Calculated properties

1. amorphous In-Ga-Zn-O (In:Ga:Zn = 10:1:1), O atom (bonded to 3 In; 2.86 Å from the defect) at an O vacancy holding one H (charge -1; as H on metal; the missing O was bonded to 4 In; nearest metals In at 2.2 Å, In at 2.4 Å, In at 2.5 Å, In at 2.6 Å and In at 2.6 Å): LAK on r²SCAN geometries (remark: such values missed their lab check; a learned potential made the glass; it may ionize in a larger cell; metals trap two of the electrons, and in HSE06 such forms are almost never as stable as charge +1) ¹⁷O quadrupolar coupling constant C_Q 4.58 MHz
2. a-In-Ga-O (cation ratio In:Ga = 3:1), O atom (bonded to 3 In and 1 Ga; 2.54 Å from the defect) at an O vacancy holding one H (charge -1; as H on metal; the missing O was bonded to 3 In and 1 Ga; nearest metals Ga at 1.6 Å, In at 2.3 Å, In at 2.6 Å, In at 3.0 Å and In at 3.6 Å): HSE06 on r²SCAN geometries (remark: such values missed their lab check; a learned potential made the glass; it may ionize in a larger cell; metals trap two of the electrons, and in HSE06 such forms are almost never as stable as charge +1) ¹⁷O quadrupolar coupling constant C_Q -2.58 MHz
3. amorphous InGaZnO4, O atom (bonded to 3 In and 1 Zn; to 2 In and 2 Zn without the defect; 2.27 Å from the defect) at an O vacancy (charge 0; the missing O was bonded to 2 In and 2 Zn; nearest metals In at 1.4 Å, Zn at 1.8 Å, In at 2.4 Å, Zn at 2.8 Å and In at 3.8 Å): LAK on r²SCAN geometries (remark: such values missed their lab check; a learned potential made the glass) ¹⁷O quadrupolar coupling constant C_Q -3.50 MHz
4. amorphous In-Ga-Zn-O (In:Ga:Zn = 5:1:3), O atom (neighbours Zn at 1.98 Å (which has 4 O), In at 2.15 Å (6 O), In at 2.20 Å (6 O); 2.67 Å from the defect) at interstitial H (charge -1; as H on metal; nearest metals Zn at 1.7 Å, In at 1.8 Å, Zn at 2.6 Å, Zn at 3.1 Å and Ga at 3.2 Å): HSE06 on r²SCAN geometries (remark: such values missed their lab check; a learned potential made the glass; usually not the lowest form at this charge) ¹⁷O quadrupolar coupling constant C_Q 5.28 MHz, quadrupole asymmetry parameter η 0.17
5. amorphous In-Ga-Zn-O (In:Ga:Zn = 1:3:2), O atom (bonded to 2 Ga and 2 Zn; 3.98 Å from the defect) at an O vacancy holding two H (charge +2; as one H on metal and a hydroxyl; the missing O was bonded to 1 In, 1 Ga and 2 Zn; nearest metals Ga at 1.7 Å, Zn at 2.1 Å, Zn at 2.3 Å, In at 2.8 Å and Ga at 3.5 Å): HSE06 on r²SCAN geometries (remark: such values missed their lab check; a learned potential made the glass) ¹⁷O quadrupolar coupling constant C_Q 1.29 MHz
6. amorphous In-Ga-Zn oxide (In:Ga:Zn = 3:1:1), O atom (bonded to 2 In and 2 Zn; 3.27 Å from the defect) at interstitial H (charge +1; as a hydroxyl; nearest metals Ga at 2.4 Å, Zn at 2.7 Å, Zn at 2.8 Å, Zn at 2.9 Å and Ga at 3.0 Å): HSE06 on r²SCAN geometries (remark: such values missed their lab check; a learned potential made the glass) ¹⁷O quadrupolar coupling constant C_Q -2.26 MHz
7. amorphous In-Ga-Zn-O (In:Ga:Zn = 1:1:2), O atom (bonded to 2 Ga and 2 Zn; 3.40 Å from the defect) at interstitial H (charge +1; as a hydroxyl; nearest metals Zn at 2.3 Å, Zn at 2.5 Å, Ga at 2.5 Å, In at 2.9 Å and Ga at 3.0 Å): HSE06 on r²SCAN geometries (remark: such values missed their lab check; a learned potential made the glass; the sign means little, as η is near 1) ¹⁷O quadrupolar coupling constant C_Q -3.42 MHz
8. a-In-Zn-O (cation ratio In:Zn = 1:1), O atom (bonded to 1 In and 3 Zn at 1.95 to 2.08 Å), pristine, quenched model 2: HSE06 on r²SCAN geometries (remark: such values missed their lab check; a learned potential made the glass) ¹⁷O quadrupolar coupling constant C_Q -3.41 MHz
9. a-In-Zn-O (cation ratio In:Zn = 1:5), O atom (neighbours Zn at 1.90 Å (which has 4 O), Zn at 2.00 Å (4 O), Zn at 2.00 Å (3 O), In at 2.37 Å (6 O); 3.14 Å from the defect) at interstitial H (charge -1; as H on metal; nearest metals Zn at 1.7 Å, Zn at 1.9 Å, Zn at 2.3 Å, Zn at 2.6 Å and Zn at 3.1 Å): HSE06 on r²SCAN geometries (remark: such values missed their lab check; a learned potential made the glass; usually not the lowest form at this charge) ¹⁷O quadrupolar coupling constant C_Q 5.74 MHz, quadrupole asymmetry parameter η 0.24
10. a-Ga-Zn-O (cation ratio Ga:Zn = 5:1), O atom (bonded to 3 Ga; 3.56 Å from the defect) at an O vacancy (charge +2; the missing O was bonded to 4 Ga; nearest metals Ga at 1.9 Å, Ga at 2.1 Å, Ga at 2.2 Å, Ga at 2.4 Å and Ga at 3.6 Å): LAK on r²SCAN geometries (remark: such values missed their lab check; a learned potential made the glass) ¹⁷O quadrupolar coupling constant C_Q 5.07 MHz
11. amorphous In2O3, O atom (bonded to 3 In; 3.84 Å from the defect) at interstitial H (charge -1; as H on metal; nearest metals In at 2.0 Å, In at 2.0 Å, In at 2.6 Å, In at 2.8 Å and In at 3.4 Å): LAK on r²SCAN geometries (remark: such values missed their lab check; a learned potential made the glass; usually not the lowest form at this charge) ¹⁷O quadrupolar coupling constant C_Q 4.47 MHz
12. a-In-Zn-O (cation ratio In:Zn = 1:2), O atom (bonded to 1 In and 3 Zn; 2.96 Å from the defect) at an O vacancy holding two H (charge +2; as one H on metal and a hydroxyl; the missing O was bonded to 2 In and 2 Zn; nearest metals Zn at 2.0 Å, In at 2.1 Å, In at 2.6 Å, Zn at 3.0 Å and Zn at 3.0 Å): LAK on r²SCAN geometries (remark: such values missed their lab check; a learned potential made the glass) ¹⁷O quadrupolar coupling constant C_Q -2.07 MHz
13. amorphous In-Ga-Zn-O (In:Ga:Zn = 1:4:1), O atom (bonded to 1 In and 2 Ga; 3.59 Å from the defect) at an O vacancy (charge +2; the missing O was bonded to 3 Ga; nearest metals Ga at 1.8 Å, Ga at 2.1 Å, Ga at 2.3 Å, In at 2.8 Å and Ga at 3.3 Å): DFT (r2SCAN) (remark: such values missed their lab check; a learned potential made the glass; includes a lasting rearrangement of the glass) ¹⁷O quadrupolar coupling constant C_Q 5.33 MHz, quadrupole asymmetry parameter η 0.24
14. amorphous In-Ga-Zn-O (In:Ga:Zn = 4:2:3), O atom (bonded to 1 In, 1 Ga and 2 Zn; 3.26 Å from the defect) at interstitial H (charge +1; as a hydroxyl; nearest metals Ga at 2.4 Å, In at 2.7 Å, Ga at 2.8 Å, In at 2.8 Å and In at 2.8 Å): HSE06 on r²SCAN geometries (remark: such values missed their lab check; a learned potential made the glass) ¹⁷O quadrupolar coupling constant C_Q -2.25 MHz
15. a-In-Ga-O (cation ratio In:Ga = 1:5), O atom (bonded to 3 Ga; to 1 In and 3 Ga without the defect; 3.00 Å from the defect) at an O vacancy holding one H (charge -1; as H on metal; the missing O was bonded to 3 Ga; nearest metals Ga at 1.8 Å, Ga at 1.9 Å, Ga at 2.2 Å, Ga at 3.3 Å and Ga at 3.9 Å): DFT (r2SCAN) (remark: such values missed their lab check; a learned potential made the glass; metals trap two of the electrons, and in HSE06 such forms are almost never as stable as charge +1) ¹⁷O quadrupolar coupling constant C_Q -2.73 MHz, quadrupole asymmetry parameter η 0.75
16. amorphous In-Ga oxide (In:Ga = 1:1), O atom (bonded to 2 In and 1 Ga; 2.33 Å from the defect) at an O vacancy (charge +2; the missing O was bonded to 3 In and 1 Ga; nearest metals Ga at 2.0 Å, In at 2.3 Å, In at 2.5 Å, In at 2.7 Å and In at 3.3 Å): LAK on r²SCAN geometries (remark: such values missed their lab check; a learned potential made the glass) ¹⁷O quadrupolar coupling constant C_Q 6.14 MHz
17. amorphous In-Ga-Zn-O (In:Ga:Zn = 2:1:1), O atom (bonded to 3 In at 2.01 to 2.12 Å), pristine, quenched model 1: DFT (r2SCAN) (remark: such values missed their lab check; a learned potential made the glass) ¹⁷O quadrupolar coupling constant C_Q 5.00 MHz, quadrupole asymmetry parameter η 0.47
18. amorphous In-Ga-Zn-O (In:Ga:Zn = 3:1:2), O atom (bonded to 1 In, 1 Ga and 1 Zn at 1.82 to 2.25 Å), pristine, quenched model 4: DFT (r2SCAN) (remark: such values missed their lab check; a learned potential made the glass) ¹⁷O quadrupolar coupling constant C_Q 5.18 MHz, quadrupole asymmetry parameter η 0.45
19. amorphous In-Ga-Zn-O (In:Ga:Zn = 2:2:1), O atom (bonded to 1 In and 2 Ga; 2.81 Å from the defect) at interstitial H (charge -1; as H on metal; nearest metals In at 1.9 Å, In at 2.0 Å, Ga at 2.6 Å, Ga at 3.1 Å and In at 3.1 Å): DFT (r2SCAN) (remark: such values missed their lab check; a learned potential made the glass; usually not the lowest form at this charge; the sign means little, as η is near 1) ¹⁷O quadrupolar coupling constant C_Q -4.66 MHz, quadrupole asymmetry parameter η 0.96
20. amorphous In-Ga-Zn oxide (In:Ga:Zn = 3:2:1), O atom (bonded to 1 In and 2 Ga at 1.88 to 2.11 Å), defect-free, quenched sample 2: HSE06 on r²SCAN geometries (remark: such values missed their lab check; a learned potential made the glass) ¹⁷O quadrupolar coupling constant C_Q 4.67 MHz
21. amorphous In-Ga-Zn oxide (In:Ga:Zn = 1:1:4), O atom (bonded to 1 In and 4 Zn; to 1 In and 3 Zn without the defect; 2.76 Å from the defect) at an O vacancy holding two H (charge +2; as one H on metal and a hydroxyl; the missing O was bonded to 1 In and 3 Zn; nearest metals Zn at 1.9 Å, Zn at 2.0 Å, Zn at 2.4 Å, In at 2.6 Å and Ga at 3.1 Å): LAK on r²SCAN geometries (remark: such values missed their lab check; a learned potential made the glass) ¹⁷O quadrupolar coupling constant C_Q 3.41 MHz
22. a-In-Zn-O (cation ratio In:Zn = 5:1), O atom (bonded to 2 In and 1 Zn; 3.03 Å from the defect) at an O vacancy holding one H (charge +1; as H on metal; the missing O was bonded to 4 In and 1 Zn; nearest metals Zn at 1.9 Å, In at 2.4 Å, In at 2.6 Å, In at 2.8 Å and In at 2.8 Å): LAK on r²SCAN geometries (remark: such values missed their lab check; a learned potential made the glass) ¹⁷O quadrupolar coupling constant C_Q 4.61 MHz